DFT results

1. tetragonal C1 Hf2 N2 Ti1 (space group I4/mmm), fixed Hf$_2$ZrCN$_2$ cell: r2SCAN meta-GGA nearest-neighbor distance averaged over all atoms 2.248 Å, mean distance between the titanium site and the 6 closest atoms 2.296 Å
2. rhombohedral Se1 Te2 Ti3 (space group R32), fixed Zr$_3$Te$_2$Se cell: r2SCAN meta-GGA nearest-neighbor distance averaged over all atoms 2.850 Å, mean distance between the titanium site and the 6 closest atoms 2.874 Å
3. hexagonal Ga3 Ge2 Ti3 Zn1 (space group P$\bar{6}$2m), fixed Sc$_3$ZnGa$_3$Ge$_2$ cell: r2SCAN meta-GGA nearest-neighbor distance averaged over all atoms 2.607 Å, mean distance between the titanium site and the 11 closest atoms 2.962 Å
4. Pb2GeSi7 (space group R3m), on the lattice of Sn2GeSi7: r2SCAN meta-GGA nearest-neighbor distance averaged over all atoms 2.400 Å, mean distance between the lead site and the 4 closest atoms 2.569 Å
5. tetragonal K2 Se4 Ta1 Tl1 (space group I$\bar{4}$2m), (001) in-plane biaxial strain of -3.6%, no out-of-plane cell relaxation: r2SCAN meta-GGA nearest-neighbor distance averaged over all atoms 2.701 Å, smallest first-neighbour distance of selenium 2.403 Å, first-shell Se bond distance (max.) 2.403 Å
6. rhombohedral Bi2 Ge1 Te4 (space group R$\bar{3}$m), fixed SnBi$_2$Te$_4$ cell: r2SCAN+rVV10 nearest-neighbor distance averaged over all atoms 3.054 Å, mean distance between the germanium site and the 6 closest atoms 3.034 Å
7. α-molybdenum trioxide, fixed TeO$_3$ cell: DFT (PBEsol) nearest-neighbor distance averaged over all atoms 1.889 Å, mean distance between the molybdenum site and the 6 closest atoms 1.890 Å
8. tetragonal Cu8 Ir1 (space group I4/mmm), under uniaxial strain of +1.5% in the [110] direction, other dimensions fixed: r2SCAN meta-GGA nearest-neighbor distance averaged over all atoms 2.533 Å, smallest first-neighbour distance of iridium 2.582 Å, first-shell Ir bond distance (max.) 2.601 Å
9. tetragonal Sb1 Ti1 Zn2 (space group I$\bar{4}$m2), fixed ZrZn$_2$Sb cell: r2SCAN meta-GGA nearest-neighbor distance averaged over all atoms 2.833 Å, mean distance between the titanium site and the 12 closest atoms 2.985 Å
10. cubic Ag1 Li1 Se1 (space group F$\bar{4}$3m), fixed LiAgTe cell: DFT (PBEsol) nearest-neighbor distance averaged over all atoms 2.782 Å, mean distance between the selenium site and the 4 closest atoms 2.782 Å
11. Sc4GaC2Sb (space group P-6m2), on the lattice of Sc4SnC2Sb: r2SCAN meta-GGA nearest-neighbor distance averaged over all atoms 2.500 Å, mean distance between the gallium site and the 12 closest atoms 3.225 Å
12. rhombohedral Hg6 S2 Se5 Zn1 (space group R3m), under +1.12% shear between [0001] and [1$\bar{1}$00]: r2SCAN meta-GGA nearest-neighbor distance averaged over all atoms 2.578 Å, smallest first-neighbour distance of zinc 2.448 Å, first-shell Zn bond distance (max.) 2.552 Å
13. tetragonal Co1 Ga3 La1 (space group I4mm), fixed LaCoSi$_3$ cell: r2SCAN meta-GGA nearest-neighbor distance averaged over all atoms 2.448 Å, first-shell ⟨d⟩ at the Ga site 2.313 Å
14. trigonal C1 Hf2 (space group P$\bar{3}$1m), fixed Ta$_2$C cell: r2SCAN meta-GGA nearest-neighbor distance averaged over all atoms 2.179 Å, mean distance between the hafnium site and the 3 closest atoms 2.179 Å
15. monoclinic Ba2 O6 Sc1 Zr1 (space group C2/m), fixed Ba$_2$YZrO$_6$ cell: DFT (PBEsol) nearest-neighbor distance averaged over all atoms 2.299 Å, mean distance between the scandium site and the 6 closest atoms 2.144 Å
16. AgF2H (space group P63/mmc), +3% shear strain between [1-100] and [0001]: r2SCAN meta-GGA nearest-neighbor distance averaged over all atoms 1.465 Å, smallest first-neighbour distance of hydrogen 1.135 Å, first-shell H bond distance (max.) 1.135 Å
17. Na2SrGeI6 (space group R3), on the lattice of Na2SrSnI6: r2SCAN meta-GGA nearest-neighbor distance averaged over all atoms 3.122 Å, mean distance between the germanium site and the 6 closest atoms 3.068 Å
18. diamond cubic tin, under +6.75% shear between [110] and [001]: r2SCAN meta-GGA nearest-neighbor distance averaged over all atoms 2.815 Å, smallest first-neighbour distance of tin 2.815 Å, first-shell Sn bond distance (max.) 2.879 Å
19. tetragonal Be2 S4 Se1 Zn3 (space group I$\bar{4}$m2), under +1.2% shear between [100] and [001]: r2SCAN meta-GGA nearest-neighbor distance averaged over all atoms 2.243 Å, smallest first-neighbour distance of beryllium 2.155 Å, first-shell Be bond distance (max.) 2.253 Å
20. tetragonal ordered Rb$_{0.5}$Na$_{0.5}$GaSi (space group P4mm), fixed RbNaAl$_2$Si$_2$ cell: r2SCAN meta-GGA nearest-neighbor distance averaged over all atoms 2.796 Å, mean distance between the gallium site and the 4 closest atoms 2.582 Å
21. orthorhombic C4 Hf1 Nb1 Ta2 (space group Pmm2), fixed HfTa$_2$VC$_4$ cell: r2SCAN meta-GGA nearest-neighbor distance averaged over all atoms 2.206 Å, mean distance between the niobium site and the 6 closest atoms 2.233 Å
22. rhombohedral ordered SnS$_{0.4}$Se$_{0.4}$Te$_{0.2}$ (space group R3m), (10$\bar{1}$0)-plane biaxial strain: +2.4%: r2SCAN meta-GGA (remark: doubtful: the cells may differ in a second way, such as a distortion that only some of them made, so their differences needn't come from the stated change) nearest-neighbor distance averaged over all atoms 2.812 Å, smallest first-neighbour distance of tin 2.713 Å, first-shell Sn bond distance (max.) 3.434 Å
23. tetragonal Ni$_2$B (dinickel boride) (space group I4/mcm), under uniaxial strain of +2.4% in the [001] direction, other dimensions fixed: r2SCAN meta-GGA nearest-neighbor distance averaged over all atoms 2.122 Å, smallest first-neighbour distance of nickel 2.122 Å, first-shell Ni bond distance (max.) 2.737 Å
24. rhombohedral As6 In7 P1 (space group R3m), under uniaxial strain of +2% in the [11$\bar{2}$0] direction, other dimensions fixed: r2SCAN meta-GGA nearest-neighbor distance averaged over all atoms 2.635 Å, smallest first-neighbour distance of indium 2.574 Å, first-shell In bond distance (max.) 2.662 Å
25. TaZrC2 (space group Pmmn), on the lattice of TaNbC2: r2SCAN meta-GGA nearest-neighbor distance averaged over all atoms 2.205 Å, mean distance between the zirconium site and the 6 closest atoms 2.268 Å
26. InN (indium nitride), under +1.5% shear between [1$\bar{1}$00] and [0001]: DFT (PBEsol) nearest-neighbor distance averaged over all atoms 2.156 Å, smallest first-neighbour distance of nitrogen 2.156 Å, first-shell N bond distance (max.) 2.166 Å
27. hexagonal O9 Sr4 Ta2 (space group P6$_3$/m), fixed Ca$_4$Ta$_2$O$_9$ cell: HSE06 hybrid DFT nearest-neighbor distance averaged over all atoms 2.043 Å, first-shell ⟨d⟩ at the Sr site 2.414 Å
28. ScGaN2 (space group Pmc21), on the lattice of ScAlN2: DFT (PBEsol) nearest-neighbor distance averaged over all atoms 1.955 Å
29. monoclinic I2 O2 Pb2 Zn1 (space group C2/m), fixed Pb$_2$CdO$_2$I$_2$ cell: r2SCAN+rVV10 nearest-neighbor distance averaged over all atoms 2.386 Å, mean distance between the zinc site and the 2 closest atoms 1.981 Å
30. tetragonal Al5 Co1 Y1 (space group P4/mmm), fixed ScCoAl$_5$ cell: r2SCAN meta-GGA nearest-neighbor distance averaged over all atoms 2.547 Å, mean distance between the yttrium site and the 12 closest atoms 2.905 Å
31. alpha′-CoFe, (111) in-plane biaxial strain of -3%, no out-of-plane cell relaxation: r2SCAN meta-GGA nearest-neighbor distance averaged over all atoms 2.392 Å, smallest first-neighbour distance of iron 2.392 Å, first-shell Fe bond distance (max.) 2.458 Å
32. MgYPd2 (space group Fm-3m), on the lattice of MgYAu2: r2SCAN meta-GGA nearest-neighbor distance averaged over all atoms 2.984 Å, mean distance between the palladium site and the 8 closest atoms 2.984 Å